{"compound": "4H-SiC", "space_group": "P63mc", "system": "vacancy of Si next to interstitial F, 4H polytype, charge 0, spin 3/2, on the hexagonal site of Si, about Cs symmetry, nucleus: F with 1 C at 1.44 Å, part of the defect, 2.45 Å from the atom with the most spin", "method": "HSE06", "remark": "a state with opposed spins is lower; not HSE06's ground state", "spin-up minus spin-down electron count in the atom's Voronoi cell [electrons]": 0.130, "s contribution to the site's PAW-sphere spin magnetisation [electrons]": 0.011, "Np↑ − Np↓ in the atom's PAW sphere [electrons]": 0.060}
{"compound": "InP", "system": "O_P defect, charge 0, spin 1/2, about Td symmetry, nucleus: P with 4 In at 2.56 Å, 7.23 Å from the atom with the most spin, mean of 12 alike, the lower in isotropic coupling's size of 2 such", "method": "HSE06", "spin-up minus spin-down electron count in the atom's Voronoi cell [electrons]": 0.001}
{"compound": "Si", "system": "(Au_Si + C_Si) complex, charge 0, spin 1/2, about Cs symmetry, nucleus: Si with 4 Si at 2.35 to 2.38 Å, 5.86 Å from the atom with the most spin, mean of 2 alike", "method": "r2SCAN on HSE06 geometries", "spin-up minus spin-down electron count in the atom's Voronoi cell [electrons]": 0.033}
{"compound": "rutile SnO2", "system": "Al_Sn defect, charge 0, spin 1/2, about C2v symmetry, nucleus: Sn with 6 O at 2.06 to 2.09 Å, 4.14 Å from the atom with the most spin, mean of 4 alike", "method": "PBEsol on HSE06 geometries", "spin-up minus spin-down electron count in the atom's Voronoi cell [electrons]": -0.001}
{"compound": "monoclinic HfO2", "space_group": "P21/c", "system": "Al on Hf's site next to interstitial F, charge -1, spin 1/2, about C1 symmetry, nucleus: Hf with 7 O at 2.08 to 2.28 Å and 1 F at 2.12 Å, 2.19 Å from the atom with the most spin", "method": "DD-PBE0 on HSE06 geometries", "remark": "this charge is never the stable one", "spin-up minus spin-down electron count in the atom's Voronoi cell [electrons]": -0.013}
{"compound": "beta-Ga2O3", "space_group": "C2/m", "system": "interstitial N, charge +1, spin 1, about Cs symmetry, nucleus: Ga with 5 O at 1.91 to 2.09 Å and 1 N at 2.04 Å, 2.04 Å from the atom with the most spin, mean of 2 alike", "method": "PBEsol on HSE06 geometries", "spin-up minus spin-down electron count in the atom's Voronoi cell [electrons]": 0.041}
{"compound": "beta-Si3N4", "space_group": "P63/m", "system": "Fe on Si's site, charge -2, spin 2, about Cs symmetry, nucleus: N with 2 Si at 1.66 Å and 1 Fe at 1.97 Å, 1.97 Å from the atom with the most spin", "method": "r2SCAN on HSE06 geometries", "spin-up minus spin-down electron count in the atom's Voronoi cell [electrons]": 0.086}
{"compound": "quartz (SiO2)", "space_group": "P3221, trigonal", "system": "Ag_i defect, charge 0, spin 1/2, about C2 symmetry, nucleus: Ag with 4 O at 2.36 to 2.58 Å and 1 Si at 2.46 Å, part of the defect and with the most spin", "method": "HSE06", "remark": "this charge is never the stable one", "spin-up minus spin-down electron count in the atom's Voronoi cell [electrons]": 0.350, "s contribution to the site's PAW-sphere spin magnetisation [electrons]": 0.115, "Np↑ − Np↓ in the atom's PAW sphere [electrons]": 0.012, "d-projected spin magnetization within the atom's PAW sphere [electrons]": -0.041, "f-projected spin magnetization within the atom's PAW sphere [electrons]": 0.001}
{"compound": "hexagonal La2O3", "system": "(H_i + H_i) complex, charge -1, spin 1/2, about C2 symmetry, nucleus: La with 7 O at 2.35 to 2.74 Å, 4.8 Å from the atom with the most spin, mean of 2 alike", "method": "r2SCAN on HSE06 geometries", "remark": "this charge is never the stable one", "spin-up minus spin-down electron count in the atom's Voronoi cell [electrons]": 0.004}
{"compound": "zinc-blende Si0.5Ge0.5", "system": "(B_Si + V_Si) complex, an ordered alloy, charge 0, spin 1/2, about Cs symmetry, nucleus: Si with 4 Ge at 2.40 to 2.41 Å, 2.41 Å from the atom with the most spin, mean of 2 alike", "method": "DD-PBE0 on HSE06 geometries", "spin-up minus spin-down electron count in the atom's Voronoi cell [electrons]": 0.045}
{"compound": "ZnGaInO4", "space_group": "P2/m, monoclinic", "system": "Au_Ga defect, Ga and Zn ordered in rows, charge +1, spin 1/2, about Cs symmetry, nucleus: In with 6 O at 2.13 to 2.23 Å, 4.85 Å from the atom with the most spin, mean of 2 alike", "method": "r2SCAN on HSE06 geometries", "spin-up minus spin-down electron count in the atom's Voronoi cell [electrons]": 0.000}